Calculated properties

Crystal & Symmetry & System & Functional & Substitution energy [eV] \\
\hline
Cd2HfSnO6 & R3 & Al substituting for Sn, 1 in 4 & GGA-PBEsol & -1.05 \\